Calculated properties

We ran PBE0-D3(BJ)//ωB97X-D3(BJ) on the gas-phase dissociative ionization e⁻ + WMe → W + CH3⁺ + 2 e⁻ (remark: not checked against measurements; a ground state's spin is unsure) and found that its 0 K thermochemical limit for the reaction is 12.64 eV.
When the gas-phase dissociative ionization e⁻ + Nb(NtBu)Cl2 → Nb(NtBu)Cl + Cl⁺ + 2 e⁻ is calculated with PBE0-D3(BJ)//ωB97X-D3(BJ) (remark: not checked against measurements), the 0 K thermochemical limit for the reaction is 17.87 eV.
We ran B2GP-PLYP-D3(BJ)//ωB97X-D3(BJ) on e + ZrO(OH) → O + Zr(OH)+ + 2e (dissociative ionization, gas phase) (remark: not checked against measurements) and found that its 0 K thermochemical limit for the reaction is 13.97 eV.
We ran harmonic transition-state theory on r2SCAN+rVV10//rev-vdW-DF2 on ring cleavage of surface-bound cyclo[CCHCHCHCH] to give the open-chain species CHCHCHCHC* on Ru(0001) (remark: the same calculation in rev-vdW-DF2 missed its lab check on barriers) and found that its log10 of the forward rate constant in s⁻¹ at 200 °C is 6.8, its log10 of the forward rate constant in s⁻¹ at 300 °C is 7.9, its log10 of the forward rate constant in s⁻¹ at 400 °C is 8.6 and its log10 of the reverse rate coefficient in s⁻¹ at 300 °C is -1.3.
We ran RPBE ΔSCF on r2SCAN+rVV10 geometries on an N atom (in C8H27MoN4; bonded to 2 C and Mo) of reacted Mo(NMe2)4 (turned into C8H27MoN4 (with H3 from the slab, on O)) on TiN(111), with a full layer of O in the places of the next N, and H on one O in three (coverage 1.08 per nm²) (remark: its lab check passed, but had no case like this; an idealized termination; other products may be lower; the hole is probably overscreened in this small cell; a charge-transfer final state, so the main line may lie higher) and found that its binding energy of the N 1s photoemission line (zero at the Fermi level, calibrated using one measured line) is 398.82 eV and its XPS chemical shift of N 1s from the substrate component is 1.60 eV.
We ran harmonic transition-state theory on r2SCAN+rVV10//rev-vdW-DF2 on RhO(hfac)* → RhO* + hfac* on the Rh(211) surface (hfac: hexafluoroacetylacetonate) (remark: the same calculation in rev-vdW-DF2 missed its lab check on barriers; the barrier may be too low, as DFT didn't follow the whole path; the saddle is mainly another motion than the bond's breaking; the slab's lower magnetic state isn't used) and found that its log10 of the forward rate constant in s⁻¹ at 200 °C is 5.9, its log10 of the forward rate constant in s⁻¹ at 300 °C is 7.2, its log10 of the forward rate constant in s⁻¹ at 400 °C is 8.2 and its log10 of the reverse rate constant in s⁻¹ at 300 °C, per site at unit coverages is 5.8.
When the reaction O-H* + Hf(NMe2)4 → O-Hf(NMe2)3* + HNMe2 (Hf(NMe2)4 = tetrakis(dimethylamido)hafnium) at a full inhibitor layer of methoxytrimethylsilane (bound by SiMe3(OMe) + H* → SiC3H9* + CH4O; 2.5 per nm²) on a-HfO2 with a surface OH coverage of 6.7 per nm² (surface cell area 1.19 nm²) is calculated with r2SCAN+rVV10 (remark: a surface atom is drawn up, over an unknown barrier; one patch of a glass that a learned potential made), the Bader charge on the reacting O atom in the transition state is -1.32 e, the Bader charge on the reacting H atom in the transition state is 0.58 e, the Bader charge on the reacting Hf atom in the transition state is 2.47 e and the Bader charge on the reacting N atom in the transition state is -1.23 e.
We ran ωB97M-V//ωB97X-D3(BJ) on the gas-phase dissociative electron attachment e⁻ + nBuNH2 → CH3CH2CH2CHNH2 + H⁻ (parent molecule: butylamine) (remark: not checked against measurements) and found that its 0 K thermochemical limit for the reaction is 3.10 eV.
When O-site vacancy in an amorphous InGaZnO4 model cooled at 270 K/ps is calculated with HISS (remark: a learned potential made the glass; not checked against measurements), the σEm,LR over samples, from the deepest site, q = +2 is 0.38 eV.
When the etch step (*Si)SiF3 + *Ge-F → *Si + *Ge + SiF4(g) (SiF4 leaving, with a neighbour's F; once the site has reacted with 2 F2; Ge in place of one of the site's Si neighbours) on Si(100)-(2×1) passivated with one F per dimer atom (two per dimer) (1.18 nm² supercell) is calculated with transition-state theory on HSE06-D3(BJ)//r2SCAN+rVV10 (remark: r2SCAN+rVV10 missed its lab check on barriers), the log10 of the rate constant for crossing the barrier (in s⁻¹) at 25 °C is 0.2, the log10 of the rate constant for crossing the barrier (in s⁻¹) at 250 °C is 5.8 and the log10 of the rate constant for crossing the barrier (in s⁻¹) at 600 °C is 8.8.
When the gas-phase dissociative ionization e⁻ + Sn(acac)2 → Sn(acac)⁺ + acac + 2 e⁻ (acac: acetylacetonato) is calculated with ωB97M-V//ωB97X-D3(BJ) (remark: not checked against measurements), the 0 K thermochemical limit for the reaction is 9.23 eV.
When an In atom (bonded to 5 O; 2.93 Å from the defect) at an O vacancy (charge +2; the missing O was bonded to 2 In and 1 Ga; nearest metals Ga at 1.8 Å, In at 2.5 Å, In at 2.6 Å, In at 2.9 Å and In at 3.4 Å) in a-InGaO (In:Ga = 2:1) is calculated with r2SCAN (remark: not checked against measurements; a learned potential made the glass; includes a lasting rearrangement of the glass; without the cell's charged background, about 0.2 eV higher per unit of positive charge; with the core hole its sign may differ), the initial-state In 1s binding energy relative to the average for indium in the defect-free film is 0.09 eV and the defect-induced initial-state shift in the In 1s binding energy of the same atom is 0.12 eV.
When an interstitial Ca atom in organosilicate glass (SiCOH) with 25% CH2 bridges (mean over the most stable site of each cell) is calculated with r2SCAN (remark: not checked against measurements; the glass is a bond-switching model), the (+2/0) level relative to the valence band maximum is 3.09 eV.
When a single Ga impurity atom in a borosilicate glass of composition four B to 15 Si (electron chemical potential at midgap) is calculated with HSE06 on r2SCAN geometries (remark: not checked against measurements; the glass is a bond-switching model), the lowest-energy charge state is 1 e.
When the noncentrosymmetric orthorhombic Pca2₁ polymorph of Hf0.5Zr0.5O2 ((111) film, equibiaxial strain +2%, one SQS realization, cell contents Hf16Zr16O64) is calculated with LDA (remark: not checked against measurements), the calculated band-gap energy is 3.98 eV.
When an O atom (in CH3O; bonded to C, and to 3 La of the surface; accepting an H bond from O) of reacted MeOH (split into CH3O (on La) and H (on La and O)) on clean (0001) surface of hexagonal La2O3 (0.83 nm⁻² coverage) is calculated with r2SCAN+rVV10 (remark: other products may be lower), the r(O-C) is 1.39 angstrom, the smallest r(O–La) to a substrate atom is 2.54 angstrom, the length of the longest bond from oxygen to surface lanthanum is 2.93 angstrom, the H···A contact length of the accepted hydrogen bond (D = O) is 1.76 angstrom and the height h above the top non-H atom of the adsorbate-free slab is 1.1 angstrom.